Calculated properties

ωB97M-V//r²SCAN+rVV10 predicts that the reaction O-H* + (O)2ZrCl2* → (O)3ZrCl* + HCl (later ligand exchange; following O-H* + ZrCl4 → O-ZrCl3* + HCl and then O-H* + O-ZrCl3* → (O)2ZrCl2* + HCl; the grafted Zr is bonded to two O and one OH of the surface) on amorphous SiO2 surface bearing 4.1 OH groups per nm² (in-plane supercell area 1.45 nm²) (remark: r2SCAN+rVV10 missed its lab check on barriers; one patch of a glass that a learned potential made) has an activation barrier of 0.94 eV, a reverse barrier (from the adsorbed products) of 0.19 eV and an overall barrier (largest rise from any state to a later one, desorption included) of 1.26 eV. RPBE//r²SCAN+rVV10 gives the reaction O-H* + O-Hf(NEtMe)3* → (O)2Hf(NEtMe)2* + HNEtMe (later ligand exchange; following O-H* + Hf(NEtMe)4 → O-Hf(NEtMe)3* + HNEtMe; the grafted Hf is bonded to one O of the surface) on Si(100)-(2×1), with one OH and one H on each dimer, and every OH on the same side of the row (1.18 nm² cell) (remark: r2SCAN+rVV10 missed its lab check on barriers; may be largely strain) an activation barrier of 0.32 eV, a reverse barrier (from the adsorbed products) of 1.05 eV and an overall barrier (largest rise from any state to a later one, desorption included) of 0.32 eV.